Task: estimate the r2SCAN result for MgHf<sub>3</sub>N<sub>4</sub> (space group C2/m).
Answer: bulk modulus 246 GPa

Task: estimate the r2SCAN result for ZrNbAg (space group P4/nmm).
Answer: bulk modulus 130 GPa